r2SCAN with HSE06 band edges gives a substitutional Al impurity at the Mg site in MgSe4Zn3 [#121] (in the growth that favours it most) a formation energy in the +1 charge state with the Fermi level at the valence band maximum of -1.74 eV and a formation energy in the 0 charge state with the Fermi level at the valence band maximum of 0.91 eV.
r2SCAN+rVV10 predicts that a neutral Ba vacancy in Ba3I2Si [#70] (site 32h at 0.11 0.36 0.22, Ba-rich) has an E_f (unrelaxed) of 3.03 eV and a ΔM_tot of 0.0 μB.
r2SCAN+rVV10 with HSE06 band edges gives a substitutional N impurity at the Se site in CdMg2S2Se [#36] a number of unpaired electrons (q = 0) of 1 and a number of unpaired electrons (q = -1) of 0.00.
DFT (r2SCAN) gives a dilute Cu dopant in L10 GaMn (remark: it replaces Mn) a solution enthalpy at the solid solubility limit of 0.25 eV and a solute misfit volume of -1.6 Å³ per solute atom.